Task: estimate the DFT-PBEsol result for randomly placed S atoms on C sites in TaC in Fm-3m (12.0 per 100 lattice sites, or 24% of the C sites).
Answer: minimum interatomic distance r_min for S-S pairs 2.77 Å, smallest separation between any sulfur atom and its nearest carbon neighbour 2.95 Å, smallest separation between any sulfur atom and its nearest tantalum neighbour 2.30 Å, minimum interatomic distance r_min for C-C pairs 3.04 Å, smallest separation between any carbon atom and its nearest tantalum neighbour 2.03 Å and minimum interatomic distance r_min for Ta-Ta pairs 2.67 Å

Q: What does DFT-PBEsol give for randomly distributed substitutional S on Al sites in ruthenium aluminide (RuAl) in Pm-3m (6.1 defects per 100 lattice sites, i.e. 12% of the Al sublattice)?
A: The minimum interatomic distance r_min for S-S pairs is 3.08 Å, the smallest separation between any sulfur atom and its nearest aluminum neighbour is 2.79 Å, the smallest separation between any sulfur atom and its nearest ruthenium neighbour is 2.26 Å, the minimum interatomic distance r_min for Al-Al pairs is 2.76 Å, the smallest separation between any aluminum atom and its nearest ruthenium neighbour is 2.42 Å and the minimum interatomic distance r_min for Ru-Ru pairs is 2.73 Å.